Computed values

According to r2SCAN+rVV10 + transition-state theory with a kT/h prefactor, host Zn-O bond close to the interface of an amorphous HfO2 film on amorphous InGaZnO4 (0.4 Å into the amorphous HfO2 from interface 1, total charge 0, reaction: Zn-O + H2O → Zn-OH + H-O) (remark: one path at one site in one model; not checked against measurements) has a log10(k_forward [s⁻¹]), ZPE included, at 125 °C of -2.4, a log10(k_forward [s⁻¹]), ZPE included, at 400 °C of 4.1, a log10 of the ZPE-corrected reverse rate constant in s⁻¹ at 125 °C of -4.4 and a log10 of the ZPE-corrected reverse rate constant in s⁻¹ at 400 °C of 2.9. At the HSE06 + transition-state theory with a kT/h prefactor level, an O vacancy near the interface of amorphous SiO2 on amorphous InGaZnO4 (model 2) (0.5 Å into the amorphous InGaZnO4 from interface 2, total charge +2, reaction: H in the O vacancy + H on a nearby anion → the vacancy + H2) (remark: one path at one site in one model; an end point may not be fully relaxed; more than one step, with one saddle converged; not checked against measurements) shows a log10(k_forward [s⁻¹]), ZPE included, at 125 °C of -14.9 and a log10(k_forward [s⁻¹]), ZPE included, at 400 °C of -3.3. According to HISS + transition-state theory with a kT/h prefactor, near-interface Si dangling bond (back bonds: 2 Si, 1 O) in HfO2 on Si(001) (0.4 Å into the Si from interface 1, the upper (001) face of Si against HfO2, total charge +1, reaction: among the atoms of Si-H + H in a bond of the channel, a step that breaks Si-H, Si-O and Si-H and forms Si-Si, Si-H, O-H and Hf-O) (remark: one path at one site in one model; a more direct path may be much lower; not checked against measurements) has a log10(k_forward [s⁻¹]), ZPE included, at 125 °C of -26.0, a log10(k_forward [s⁻¹]), ZPE included, at 400 °C of -9.9, a log10 of the ZPE-corrected reverse rate constant in s⁻¹ at 125 °C of -13.5 and a log10 of the ZPE-corrected reverse rate constant in s⁻¹ at 400 °C of -2.5. According to HSE06 + transition-state theory with a kT/h prefactor, Si_2O≡Si dangling bond near the interface in Si(001)/SiO2/HfO2 (0.6 Å into the Si from interface 1, the upper (001) face of Si against SiO2, total charge 0, reaction: Si-H → bare Si + H on a nearby anion) (remark: one path at one site in one model; this method missed its lab check) has a log10(k_forward [s⁻¹]), ZPE included, at 125 °C of -29.5 and a log10(k_forward [s⁻¹]), ZPE included, at 400 °C of -11.9. According to HISS + transition-state theory with a kT/h prefactor, an O vacancy near the a-SiO2/monolayer-MoS2 interface (2.5 Å into the amorphous SiO2 from interface 1, total charge 0, reaction: Si-Si + H2 → Si-H + H-Si) (remark: one path at one site in one model; an end point may not be fully relaxed; not checked against measurements) has a log10(k_forward [s⁻¹]), ZPE included, at 125 °C of -14.6, a log10(k_forward [s⁻¹]), ZPE included, at 400 °C of -3.2, a log10 of the ZPE-corrected reverse rate constant in s⁻¹ at 125 °C of -33.8 and a log10 of the ZPE-corrected reverse rate constant in s⁻¹ at 400 °C of -14.5. At the HISS + transition-state theory with a kT/h prefactor level, an O vacancy near the interface of amorphous HfO2 on amorphous InGaZn4O7 (2.0 Å into the amorphous InGaZn4O7 from interface 2, total charge +1, reaction: H in the O vacancy → the vacancy + H on a nearby anion) (remark: one path at one site in one model; may include a change elsewhere in the stack; not checked against measurements) shows a log10(k_forward [s⁻¹]), ZPE included, at 125 °C of -12.7, a log10(k_forward [s⁻¹]), ZPE included, at 400 °C of -2.0, a log10 of the ZPE-corrected reverse rate constant in s⁻¹ at 125 °C of -6.7 and a log10 of the ZPE-corrected reverse rate constant in s⁻¹ at 400 °C of 1.5. At the r2SCAN + transition-state theory with a kT/h prefactor level, regular network O atom close to the interface of amorphous HfO2 on amorphous In3GaZn2O8 (1.1 Å into the amorphous HfO2 from interface 1, total charge +1, reaction: O-H → H on another O, sought towards the channel's middle) (remark: one path at one site in one model; an end point may not be fully relaxed; not checked against measurements) shows a log10(k_forward [s⁻¹]), ZPE included, at 125 °C of 1.2, a log10(k_forward [s⁻¹]), ZPE included, at 400 °C of 6.2, a log10 of the ZPE-corrected reverse rate constant in s⁻¹ at 125 °C of 8.6 and a log10 of the ZPE-corrected reverse rate constant in s⁻¹ at 400 °C of 10.6. According to HSE06 + transition-state theory with a kT/h prefactor, an O vacancy near the interface of Al2O3 on Si(001) (0.2 Å into the amorphous Al2O3 from interface 1, the upper (001) face of Si against Al2O3, total charge +1, reaction: H in the O vacancy → the vacancy + H on a nearby anion) (remark: one path at one site in one model; more than one step, with one saddle converged; not checked against measurements) has a log10(k_forward [s⁻¹]), ZPE included, at 125 °C of -10.0, a log10(k_forward [s⁻¹]), ZPE included, at 400 °C of -0.4, a log10 of the ZPE-corrected reverse rate constant in s⁻¹ at 125 °C of -8.8 and a log10 of the ZPE-corrected reverse rate constant in s⁻¹ at 400 °C of 0.3. At the RPBE + transition-state theory with a kT/h prefactor level, N_2O≡Si dangling bond near the Si(001)/Si4O5N2 interface (1.9 Å into the amorphous Si4O5N2 from interface 1, total charge 0, reaction: Si• + HF → Si-F + H) (remark: one path at one site in one model; the bonds that change differ from those named; the released atom ends up bonded, not free; may include a change elsewhere in the stack; not checked against measurements) shows a log10(k_forward [s⁻¹]), ZPE included, at 125 °C of 1.5 and a log10(k_forward [s⁻¹]), ZPE included, at 400 °C of 6.4. At the r2SCAN + transition-state theory with a kT/h prefactor level, a Si dangling bond backed by two Si and one O near the SiO2/Si0.75Ge0.25(001) interface, with the Si0.75Ge0.25 strained to Si (0.7 Å into the Si0.75Ge0.25 from interface 2, total charge 0, reaction: Si• + H2 → Si-H + H) (remark: one path at one site in one model; the released atom ends up bonded, not free; the same calculation in HSE06 missed its lab check) shows a log10(k_forward [s⁻¹]), ZPE included, at 125 °C of 9.2, a log10(k_forward [s⁻¹]), ZPE included, at 400 °C of 11.0, a log10 of the ZPE-corrected reverse rate constant in s⁻¹ at 125 °C of 8.7 and a log10 of the ZPE-corrected reverse rate constant in s⁻¹ at 400 °C of 10.7. At the r2SCAN + transition-state theory with a kT/h prefactor level, a near-interface Si dangling bond with three N back-bonds at Si3N4 on both polar faces of Al0.25Ga0.75N (1.0 Å into the amorphous Si3N4 from interface 2, the N face, (000-1), of Al0.25Ga0.75N against Si3N4, total charge +1, reaction: Si-H + H on an anion → bare Si + H2) (remark: one path at one site in one model; not checked against measurements) shows a log10(k_forward [s⁻¹]), ZPE included, at 125 °C of -8.7 and a log10(k_forward [s⁻¹]), ZPE included, at 400 °C of 0.4. At the RPBE + transition-state theory with a kT/h prefactor level, a regular Hf-O bond near the interface of monoclinic HfO2(001) on amorphous SiO2 (0.3 Å into the monoclinic HfO2 from interface 1, total charge 0, reaction: Hf-O + HF → Hf-F + H-O) (remark: one path at one site in one model; the bonds that change differ from those named; not checked against measurements) shows a log10(k_forward [s⁻¹]), ZPE included, at 125 °C of 10.8 and a log10(k_forward [s⁻¹]), ZPE included, at 400 °C of 11.9. At the HISS + transition-state theory with a kT/h prefactor level, a near-interface Ga dangling bond with three N back-bonds at SiO2 on both polar faces of Al0.25Ga0.75N (0.6 Å into the Al0.25Ga0.75N from interface 1, the metal face, (0001), of Al0.25Ga0.75N against SiO2, total charge 0, reaction: Ga• + H2 → Ga-H + H) (remark: one path at one site in one model; the H2 is bound to the site; the released atom ends up bonded, not free; not checked against measurements) shows a log10(k_forward [s⁻¹]), ZPE included, at 125 °C of -2.4, a log10(k_forward [s⁻¹]), ZPE included, at 400 °C of 4.1, a log10 of the ZPE-corrected reverse rate constant in s⁻¹ at 125 °C of -0.7 and a log10 of the ZPE-corrected reverse rate constant in s⁻¹ at 400 °C of 5.1. According to HSE06 + transition-state theory with a kT/h prefactor, regular network O atom close to the interface of amorphous HfO2 on amorphous InGa3Zn2O8 (2.0 Å into the amorphous HfO2 from interface 1, total charge +1, reaction: O-H → H on another O, sought towards the channel's middle) (remark: one path at one site in one model; the reactants have a lower arrangement; not checked against measurements) has a log10(k_forward [s⁻¹]), ZPE included, at 125 °C of 10.0 and a log10(k_forward [s⁻¹]), ZPE included, at 400 °C of 11.4. According to HISS + transition-state theory with a kT/h prefactor, O vacancy in the vicinity of the a-In3GaZn2O8/a-Al2O3 interface (2.2 Å into the amorphous Al2O3 from interface 1, total charge +2, reaction: H in the O vacancy + H on a nearby anion → the vacancy + H2) (remark: one path at one site in one model; the reactants have a lower arrangement; not checked against measurements) has a log10(k_forward [s⁻¹]), ZPE included, at 125 °C of 1.5 and a log10(k_forward [s⁻¹]), ZPE included, at 400 °C of 6.4. At the RPBE + transition-state theory with a kT/h prefactor level, an As dangling bond (backed by two Ga and one As) near the interface of Al2O3 on As-terminated GaAs(001) (1.6 Å into the GaAs from interface 2, the lower As-terminated (001) face of GaAs against Al2O3, total charge 0, reaction: As-H → bare As + H in a nearby bond) (remark: one path at one site in one model; a route with other bond changes is lower; the bonds that change differ from those named; not checked against measurements) shows a log10(k_forward [s⁻¹]), ZPE included, at 125 °C of 1.3, a log10(k_forward [s⁻¹]), ZPE included, at 400 °C of 6.3, a log10 of the ZPE-corrected reverse rate constant in s⁻¹ at 125 °C of -3.8 and a log10 of the ZPE-corrected reverse rate constant in s⁻¹ at 400 °C of 3.3.